Simulation summary

Calculations on Al₂O₃ (space group R3̄c) (corundum-type structure, in shear on (0001) along [1-100], other stresses relaxed) with r2SCAN meta-GGA yield a d(Al–O) of the most stretched bond at shear strain γ = 17.5% of 2.324 Å, a d(Al–O) of the most stretched bond at shear strain γ = 19.2% of 2.393 Å and a d(Al–O) of the most stretched bond at shear strain γ = 21% of 2.468 Å.